Task: estimate the DFT-HSE06 result for HfMoN2 [Pnma].
Answer: crystallographic density D<sub>x</sub> 11.72 g cm⁻³ and ΔE vs. competing phases -1 meV atom⁻¹

Task: estimate the r2SCANh result for GeMg<sub>2</sub>N<sub>4</sub>Sn [Pmn2<sub>1</sub>].
Answer: magnetic moment per atom 0.00 μ_B/atom

Q: What does r2SCAN+U give for Mg<sub>2</sub>O<sub>8</sub>V<sub>3</sub> [C2/m]?
A: The G is 57 GPa and the Young's modulus is 151 GPa.

Q: What does DFT-r2SCAN give for the (331) surface of Mn3Sn [Fm-3m]?
A: The surface energy σ is 1.15 J/m2.

Task: estimate the r2SCAN+rVV10 result for Cu<sub>2</sub>Se<sub>2</sub>SnTe<sub>2</sub>Zn(120) [C2].
Answer: surface energy σ 0.53 J/m2

Task: estimate the r2SCAN+rVV10 result for Rb2HgSnTe4 [I-42m].
Answer: r2SCAN-BTE phonon thermal conductivity at room temperature, maximised over all directions 0.95 W/m·K

Task: estimate the Eliashberg theory (on r2SCAN's linear response, with PBEsol's spin-orbit correction) result for Ac4AsTe3 [Cmmm].
Answer: electronic heat capacity coefficient calculated with r2SCAN, after any correction for spin-orbit interaction 12.30 mJ/(mol K²), anisotropic Eliashberg T<sub>c</sub> (r2SCAN, with any spin-orbit correction) 0.0 K, electron-phonon coupling strength 0.35, isotropic Eliashberg T<sub>c</sub> (r2SCAN, SOC-corrected where applicable) 0.0 K, λ⟨ω²⟩ (r2SCAN, with any SOC correction) 37 meV² and logarithmic average phonon frequency ω<sub>log</sub> in r2SCAN, including any spin-orbit correction 8.8 meV

Task: estimate the r2SCAN+rVV10 result for Bi<sub>3</sub>NbO<sub>7</sub>(010) [P-1].
Answer: surface energy σ 0.71 J/m2

Q: What does DFT-r2SCAN give for Y2Ir2Ge [C2/c]?
A: The formation energy from the elements is -0.95 eV atom⁻¹.

Q: What does DFT-r2SCAN give for In<sub>2</sub>IrLa(010) [Pbcm]?
A: The surface energy σ is 0.92 J/m2.

Q: What does Meep, on r2SCAN give for Ca5Sn2 [Cccm]?
A: The wire-grid PER at 193 nm is 6.1 dB.

Q: What does DFT-r2SCAN give for Ag<sub>2</sub>GeO<sub>3</sub> [P2<sub>1</sub>2<sub>1</sub>2<sub>1</sub>]?
A: The ε<sub>∞</sub> is 5.43, the lowest zone-centre optical mode frequency is 38 cm^-1 and the maximum zone-center phonon frequency with LO-TO splitting is 802 cm^-1.

Q: What does BEEF-vdW give for C<sub>4</sub>NbTa<sub>3</sub> [Cmmm] (compare: mixture)?
A: The E<sub>f</sub> (BEEF-vdW) is -0.564 eV atom⁻¹, the BEEF-vdW ensemble standard deviation of the formation energy is 0.195 eV atom⁻¹, the spread of ΔE = E − E(competing-phase mixture) is 4 meV atom⁻¹ and the fraction of ensemble samples in which its formation from the competing phases is energetically favourable is 3 %.

Task: estimate the HSE06 with independent particles, at long wavelengths result for Cu<sub>2</sub>SiTe<sub>3</sub> [Cmc2<sub>1</sub>].
Answer: static birefringence Δn (HSE06, IPA) 0.122 and static refractive index (HSE06, independent-particle approximation) 3.11

Q: What does phonons alone in r2SCAN, at 300 K give for Nd4As3Te [Cmmm]?
A: The mean free path of conduction electrons at room temperature with the r2SCAN meta-GGA is 12.6 nm.

Q: What does r2SCAN+U give for Ba2SrCoV2F14 [C2/c]?
A: The mean atomic volume is 14.1 Å³ per atom.

Task: estimate the DFT-r2SCAN result for Ti2AlN [P63/mmc].
Answer: r2SCAN plasma frequency 3.94 eV, electrical resistivity of a square nanowire 8 nm wide at room temperature (r2SCAN) 29.0 μΩ cm, phonon-limited resistivity at 77 K from the Ziman formula (r2SCAN) 0.95 μΩ cm, Drude relaxation time at room temperature (r2SCAN) 17.6 fs, r2SCAN phonon-limited TCR at room temperature 0.456 % per K and electrical resistivity anisotropy ratio (max/min) 1.51

Q: What does r2SCAN, without spin-orbit coupling, over all directions give for orthorhombic CaO<sub>3</sub>Zr?
A: The electron band mass is 1.00 m_0.

Q: What does phonons alone in r2SCAN, at 300 K give for Mg<sub>2</sub>Pd<sub>3</sub>Y<sub>3</sub> [P6<sub>3</sub>/mcm]?
A: The electron MFP at room temperature (r²SCAN, incl. SOC correction if any) is 3.9 nm and the resistivity due to electron-phonon scattering at room temperature is 67.98 μΩ cm.

Task: estimate the r2SCAN+rVV10 result for Na2C2O4 [P21/c].
Answer: bulk modulus B<sub>0</sub> 47 GPa

Q: What does DFT-r2SCAN give for NaGaSi2O6 [C2/c]?
A: The crystallographic density D<sub>x</sub> is 3.89 g cm⁻³, the ΔE vs. competing phases is -20 meV atom⁻¹ and the cohesive energy (E<sub>coh</sub>) is 5.72 eV atom⁻¹.

Task: estimate the AMSET without the carriers' screening of phonons (r2SCAN's bands fitted to HSE06's, with spin-orbit coupling) result for Ag<sub>2</sub>AlGaS<sub>2</sub>Se<sub>2</sub> [C2].
Answer: n-type Seebeck coefficient S (10¹⁹ cm⁻³, 900 K, AMSET) -234 uV/K and polar optical phonon scattering rate of electrons in the pure crystal at 900 K 135.0 per ps

Task: estimate the DFT-r2SCAN result for CuAl2Se4 [I-42m].
Answer: electrical resistivity of a square nanowire 8 nm wide at room temperature (r2SCAN) 66.4 μΩ cm

Q: What does r2SCAN+rVV10 give for As<sub>3</sub>Ga<sub>4</sub>Sb(100) [P-43m]?
A: The surface energy σ is 0.99 J/m2.